First-principles data

crystal  symmetry  case  method  share of the density of states projected onto magnetic ions at the poorer gap edge in dynamical mean-field theory (0 if there is no gap or a wide band sets it) [%]
MnFeCoSi  F-43m, cubic  double counting: fixed, kelvin: 600  r2SCAN+DMFT at 600 K with a fixed double counting  0.00
V2SiO4  Fd-3m, cubic  double counting: following, kelvin: 600  r2SCAN+DMFT at 600 K  90
Mg2Cu3Si-type Mn2Co3Ge  -  double counting: fixed, kelvin: 600  r2SCAN+DMFT at 600 K with a fixed double counting  0.00
Ba4MnO6  I4/mmm  double counting: following, kelvin: 600  r2SCAN+DMFT at 600 K  44
C15 HfCo2  Fd-3m  double counting: fixed, kelvin: 600  r2SCAN+DMFT at 600 K with a fixed double counting  0.00
Ag2BiCu4O8  I4/mmm  double counting: following, kelvin: 600  r2SCAN+DMFT at 600 K  0.00
RuReSiO8  C2221  u: 8.0, double counting: following, kelvin: 600  r2SCAN+DMFT at 600 K with U = 8 eV  0.00
CsSc4FeOsTe2  P4/mmm, tetragonal  double counting: fixed, kelvin: 1000  r2SCAN+DMFT at 1000 K with a fixed double counting  0.00